Calculated properties

Formula	Space group	System	Theory	Remark	Result
(110) cubic TaWCr2 surface	Fm-3m	slab thickness = 6.4 Å	DFT-HSE06	-	density of states within about 0.2 eV of the Fermi level 0.830 states/eV per atom
(110) tetragonal In3Te surface	P4/mmm	slab thickness = 8.3 Å	r2SCAN+SOC	doubtful	density of states within about 0.2 eV of the Fermi level 0.274 states/eV per atom
(100) tetragonal Ta6VFe surface	I4/mmm	slab thickness = 8.9 Å	DFT-PBEsol	-	density of states within about 0.2 eV of the Fermi level 1.089 states/eV per atom
(110) cubic CrIrAl2 surface	Fm-3m	slab thickness = 8.5 Å	DFT (LDA)	-	density of states within about 0.2 eV of the Fermi level 0.445 states/eV per atom; spin polarisation near the Fermi level 10.65 %; largest spin moment on one atom 3.105 μB
tetragonal ZrAu2Al2	P4/nmm	-	r2SCAN+SOC	-	density of states within about 0.2 eV of the Fermi level 0.406 states/eV per atom
(010) orthorhombic Ag2AsSe3 surface	Imm2	slab thickness = 6.0 Å	BLYP	doubtful	density of states within about 0.2 eV of the Fermi level 0.487 states/eV per atom
TiGe	-	(001) thin film, roughly 9 Å in thickness, outermost Ti sites occupied by Si	MS1	-	density of states within about 0.2 eV of the Fermi level 0.509 states/eV per atom
(10-10) hexagonal Sc3RuAl3Sn2 surface	P-62m	slab thickness = 12.0 Å	DFT-PBEsol	-	density of states within about 0.2 eV of the Fermi level 0.533 states/eV per atom
monoclinic SbVS4	C2/m	-	HSE06+D3(BJ)	-	density of states within about 0.2 eV of the Fermi level 0.071 states/eV per atom; spin polarisation near the Fermi level 37.43 %; largest spin moment on one atom 1.767 μB
(001) cubic MnTe2 surface	Pa-3	slab thickness = 12.6 Å	BLYP	-	density of states within about 0.2 eV of the Fermi level 0.861 states/eV per atom; spin polarisation near the Fermi level -56.37 %; largest spin moment on one atom 3.413 μB
(101) tetragonal Nb4SiBi2 surface	I4/mcm	slab thickness = 11.1 Å	DFT-PBEsol	-	density of states within about 0.2 eV of the Fermi level 0.767 states/eV per atom
(100) tetragonal PdFeOTe surface	P4/nmm	slab thickness = 5.8 Å	rMS-RPBEl	-	density of states within about 0.2 eV of the Fermi level 0.506 states/eV per atom; spin polarisation near the Fermi level -20.71 %; largest spin moment on one atom 3.395 μB
(100) monoclinic Fe5Pt5Pd2 surface	C2/m	slab thickness = 12.1 Å	DFT-r2SCAN	-	density of states within about 0.2 eV of the Fermi level 0.694 states/eV per atom; spin polarisation near the Fermi level -45.68 %; largest spin moment on one atom 3.351 μB
WPt3Cu2	P4/mmm	(101) surface, 10.7 Å film	rMS-RPBEl	-	density of states within about 0.2 eV of the Fermi level 0.663 states/eV per atom
(110) tetragonal Mn2Fe3Pt2Ni3 surface	P4mm	slab thickness = 3.7 Å	r2SCAN+rVV10	not the ground state	density of states within about 0.2 eV of the Fermi level 0.586 states/eV per atom; largest spin moment on one atom 4.396 μB
(110) cubic RuPdP surface	F-43m	slab thickness = 9.8 Å	WC	-	density of states within about 0.2 eV of the Fermi level 0.560 states/eV per atom
tetragonal CaRuNiSi2	I-4m2	-	DFT-HSE06	-	density of states within about 0.2 eV of the Fermi level 0.248 states/eV per atom
(10-10) hexagonal TiCu2 surface	P6/mmm	slab thickness = 14.5 Å	optB86b-vdW	-	density of states within about 0.2 eV of the Fermi level 0.832 states/eV per atom
rhombohedral Ba2NiCu	R3m	-	r2SCAN+rVV10	-	density of states within about 0.2 eV of the Fermi level 0.977 states/eV per atom; mean Fermi velocity 2.847 10⁵ m/s
SrZn	-	(001) thin film, roughly 12 Å in thickness, outermost Zn sites occupied by Hg	optB88-vdW	-	density of states within about 0.2 eV of the Fermi level 0.917 states/eV per atom
(010) orthorhombic Pd3Ag4 surface	Immm	slab thickness = 5.9 Å	DFT-PBEsol	-	density of states within about 0.2 eV of the Fermi level 0.629 states/eV per atom
CoSn4	P4/nbm	-	r2SCAN+rVV10	-	density of states within about 0.2 eV of the Fermi level 0.395 states/eV per atom
Hf4C3N	-	(110) thin film, ~11 Å thick ({100} of the parent cubic lattice), outermost C replaced by Ge	DFT-PBEsol	-	density of states within about 0.2 eV of the Fermi level 0.324 states/eV per atom
(101) tetragonal Ti4VGa3 surface	I4/mcm	slab thickness = 11.0 Å	DFT-PBEsol	-	density of states within about 0.2 eV of the Fermi level 1.156 states/eV per atom; spin polarisation near the Fermi level -2.48 %; largest spin moment on one atom 0.617 μB